| Crystal | Space group | System | Theory | Result |
|---|---|---|---|---|
| CuPbSb | P2$_{1}$3, no. 198 | - | PBEsol+D3(BJ) | density of states within about 0.4 eV of the Fermi level 0.508 states/eV per atom |
| PtTe | Cmcm, no. 63 | - | LDA | density of states within about 0.4 eV of the Fermi level 0.538 states/eV per atom |
| VCr$_{2}$Co$_{6}$Al$_{3}$ | Immm, no. 71 | - | LDA | density of states within about 0.4 eV of the Fermi level 0.940 states/eV per atom; spin polarisation near the Fermi level 60.82 %; largest spin moment on one atom 1.724 μB |
| Ti3Sn2S5Se5 | P3m1 | at 8 GPa | rVV10 | density of states within about 0.4 eV of the Fermi level 0.307 states/eV per atom |
| Mg$_{4}$ZnCd$_{3}$Al$_{4}$ | P$\bar{4}$3m, no. 215 | - | MS-PBEl | density of states within about 0.4 eV of the Fermi level 0.358 states/eV per atom |
| La$_{4}$Au$_{2}$Zn$_{3}$Ag$_{3}$ | Fmm2, no. 42 | - | HSE06 | density of states within about 0.4 eV of the Fermi level 0.583 states/eV per atom |
| CrS2 | P-3m1 | - | r²SCAN+rVV10 | density of states within about 0.4 eV of the Fermi level 0.539 states/eV per atom; spin polarisation near the Fermi level 70.83 %; highest zone-centre vibration of the computed cell 330.0 cm⁻¹; largest spin moment on one atom 2.541 μB |
| Li$_{3}$Ag$_{2}$HgAt$_{6}$ | P31m, no. 157 | on the lattice of Li3Ag2AuAt6 | PBEsol | density of states within about 0.4 eV of the Fermi level 0.224 states/eV per atom |
| Sc4Mo4Sn3Ge | I4mm | - | PBEsol | density of states within about 0.4 eV of the Fermi level 0.764 states/eV per atom |
| Pt$_{4}$S$_{2}$Se$_{5}$Te | P3m1, no. 156 | +1.5% biaxial strain in the (0001) plane, other dimensions held | r²SCAN+D3(BJ) | density of states within about 0.4 eV of the Fermi level 0.253 states/eV per atom; energy relative to the unstrained cell 6.573 meV/atom; mean in-plane stress, positive in tension 3.300 GPa |
| Ag$_{10}$PtAu | Fmmm, no. 69 | +3% biaxial strain in the (100) plane, other dimensions held | HSE06 | density of states within about 0.4 eV of the Fermi level 0.243 states/eV per atom; energy relative to the unstrained cell 19.81 meV/atom; mean in-plane stress, positive in tension 5.570 GPa |
| Ti$_{2}$Si$_{2}$O$_{7}$ | C2/m, no. 12 | - | PBEsol+SOC | density of states within about 0.4 eV of the Fermi level 0.466 states/eV per atom; largest spin moment on one atom 0.791 μB; largest orbital moment on one atom, in size 0.010 μB |